## Ir5TaSc4 (P4/mmm, no. 123)
r²SCAN results
Bader volume averaged over Sc sites: 9.5 Å3
Bader volume averaged over Ta sites: 12.5 Å3
Bader volume averaged over Ir sites: 23.1 Å3